Simulation summary

Calculations on a neutral missing tin atom (site 1 of 2) in MgSn2HgSe4 (P2/m, no. 10) (32-atom cell, from the pure elements) with SG4 yield a defect formation enthalpy ΔH_f of 0.8 eV.